| Formula | Symmetry | System | experiment | Functional | Remark | Result |
|---|---|---|---|---|---|---|
| tetragonal CuZn2AlSe4(102) surface | I-4 | - | - | r²SCAN | - | surface energy σ 0.48 J m⁻² |
| In2HfS3 | P21/m | (101) surface | - | r2SCAN+rVV10 | - | surface energy σ 0.36 J m⁻² |
| monoclinic RbBi4Se7 | C2/m | - | - | r2SCAN+rVV10 | - | D_calc 6.26 g cm⁻³; decomposition energy (negative if stable) 24 meV/atom; E_coh 3.04 eV per atom |
| tetragonal LaPd4Sb2 | P4_2/mnm | - | - | r²SCAN | - | bulk modulus 120 GPa |
| cubic Mn3CoSi | P2_13 | - | - | r2SCAN+DMFT at 600 K with a fixed double counting | - | DMFT-calculated visible light transmission (VLT) through a 10 nm metal layer 20 %; PM-phase bandgap E_g in the DMFT calculation of optical spectra 0.0 eV; conductivity spectral weight from 0 to 0.5 eV in DMFT, normalised to its band-theory value 73 %; DMFT-calculated linear absorption coefficient for 5000 nm light 24.9 per μm; R(5000 nm) from DMFT 82 %; DMFT solar absorptance of a flat surface 36.9 % |
| palmierite-type Ba3Nb2O8 | R-3m | - | - | r²SCAN | - | D_calc 5.32 g cm⁻³; decomposition energy (negative if stable) 24 meV/atom; E_coh 6.37 eV per atom |
| cubic Nb3Te | Pm-3n | - | - | the Boltzmann equation for a metal (r2SCAN, scaled by Ziman's formula, with PBEsol's spin-orbit correction) | - | ρ_ph(77 K) from Ziman's formula (r2SCAN, with any SOC correction) 5.03 micro-ohm cm |
| laihunite (Fe3Si2O8) | - | - | - | r2SCAN+U | - | elastic shear modulus 68 GPa; Young modulus 175 GPa |
| tetragonal Rh4Zn3Sn | P4/mmm | - | - | Ziman's formula (on r2SCAN's electron-phonon coupling, with PBEsol's spin-orbit correction) | - | (1/ρ)(dρ/dT) of the phonon-limited resistivity at 300 K in r2SCAN with any SOC correction 0.358 % per K |
| β-Zr2N2S | - | - | - | phonons at Γ and the response to a field (r2SCAN+rVV10) | - | static relative permittivity supplied to AMSET 21.2; effective polar optical phonon energy 67 meV |
| A15 Mo3Sn | Pm-3n | - | - | Ziman's formula (on r2SCAN's electron-phonon coupling, with PBEsol's spin-orbit correction) | - | (1/ρ)(dρ/dT) of the phonon-limited resistivity at 300 K in r2SCAN with any SOC correction 0.372 % per K |
| orthorhombic LiSrYS3 | Cmcm | - | - | r²SCAN | - | D_calc 3.47 g cm⁻³; decomposition energy (negative if stable) 23 meV/atom; E_coh 4.93 eV per atom |
| MgAl2SiN4 | I-42m | - | - | r²SCAN | - | r2SCAN electronic dielectric constant 4.22 |
| Mn2Fe3 | C2/c | - | - | r²SCAN | - | heat of formation 0.17 eV per atom |
| orthorhombic La2Cu2Tl | Cmmm | - | - | PBEsol | - | V/N 23.6 A^3/atom |
| rhombohedral TlTmTe2 | R-3m | - | - | r²SCAN | - | bulk modulus 35 GPa |
| LaPtGe | I41md | - | - | r²SCAN | - | D_calc 9.76 g cm⁻³; decomposition energy (negative if stable) -69 meV/atom; E_coh 5.70 eV per atom; electronic density of states at the Fermi level N(E_F) 0.57 per eV per atom |
| ceria (CeO2) | Fm-3m | - | static permittivity = 26 (cubic) | r²SCAN | - | static dielectric constant 28.5 |
| hexagonal MoIr3 | P6_3/mmc | - | - | r²SCAN | - | spin polarization of the current (negative for minority spin) 0.00 %; lowest Drude plasma frequency in any crystal direction 5.50 eV; free-carrier plasma frequency along the direction where it is highest 5.82 eV; ρλ 9.1 10⁻¹⁶ Ω m²; (ρλ)_min (best transport axis) 8.5 10⁻¹⁶ Ω m²; worst-axis ρλ product 9.5 10⁻¹⁶ Ω m² |
| orthorhombic Y3SiTe2 | Immm | - | - | r2SCAN+rVV10, harmonic | - | lowest zone-centre optical mode frequency calculated with r2SCAN (negative if imaginary) 70 cm⁻¹; r2SCAN maximum zone-center phonon frequency without the nonanalytic correction 305 cm⁻¹; lowest r2SCAN vibrational frequency among modes that double the unit cell (negative for an imaginary mode) 50 cm⁻¹; largest-magnitude imaginary frequency in the r2SCAN phonon spectrum (shown as negative, 0 if none) 0 cm⁻¹; phonon cutoff frequency from r2SCAN 322 cm⁻¹; mean phonon wavenumber at the r²SCAN level 148 cm⁻¹ |
| ScSbTe3 | Pnma | - | - | HSE06 | - | calculated direct gap E_g^dir 1.19 eV; calculated band gap with SOC 0.96 eV |
| trigonal ScPt2In2 | P-3m1 | - | - | r2SCAN+rVV10, with independent particles | - | film extinction coefficient at 193 nm 2.15; optical constant n of the film at a wavelength of 193 nm 1.62 |
| triclinic Bi6ZrO12 | P1 | - | - | HSE06 | - | calculated direct gap E_g^dir 2.61 eV; D_calc 8.94 g cm⁻³; decomposition energy (negative if stable) 57 meV/atom |
| BaBi2O(BO3)2 | P63/m | - | - | r2SCAN+rVV10 | - | V/N 13.7 A^3/atom |
| ilmenite-type ZnGeO3 | R-3 | - | - | HSE06 | - | electron complexity factor (HSE06) 1; smallest principal electron effective mass (HSE06) 0.27 mₑ; m_e* (HSE06, heaviest direction) 0.29 mₑ; assured Fermi surface complexity factor for electrons from HSE06 1; assured electron density-of-states effective mass (HSE06) 0.27 mₑ; smallest vertical energy difference, up to 5 eV, between the electron band and the next band near the conduction band edge in HSE06 3.77 eV |
| orthorhombic ScTa2C3 | Immm | - | - | r²SCAN | - | heat of formation -0.82 eV per atom |
| monoclinic YMo2SbO9 | C2/c | - | - | an optimally tuned hybrid (PBE-based) | - | tuned short-range exact-exchange admixture 24.2 %; WF spread Ω for the orbital used to tune the hybrid 0.99 Å² |
| Pb5Zr3Ti2O15 | Cm | - | - | HSE06 with spin-orbit coupling where it matters, averaged at 300 K | - | HSE06 mean hole effective mass m_h* 0.75 mₑ |
| monoclinic La(CN2)Cl | P2_1/m | - | - | r2SCANh | - | optical permittivity ε_opt 4.23; lowest Γ-point optical vibrational wavenumber 76 cm⁻¹; highest Γ-point phonon frequency including LO–TO splitting 2207 cm⁻¹ |
| monoclinic PrBi3Se6(10-1) surface | P2_1/m | - | - | r2SCAN+rVV10 | 4f levels left out | valence band maximum below the vacuum level 4.50 eV |
| orthorhombic Ti4CN | Imma | - | - | r2SCAN+rVV10 | - | V/N 12.8 A^3/atom |
| monoclinic YMg9Ag3 | C2/m | - | - | r²SCAN | - | unscreened plasma frequency ω_p from the r²SCAN functional 4.84 eV; line resistivity at 8 nm linewidth and 300 K (square cross-section, r2SCAN) 25.4 micro-ohm cm; electrical resistivity due to phonon scattering at 77 K, calculated with Ziman's formula and the r2SCAN functional 2.79 micro-ohm cm; Drude mean free time of electrons at 300 K from the r2SCAN functional 12.7 fs; temperature coefficient of the phonon-limited resistivity at 300 K in r2SCAN 0.360 % per K; resistivity anisotropy ρ_max/ρ_min (r2SCAN) 1.19 |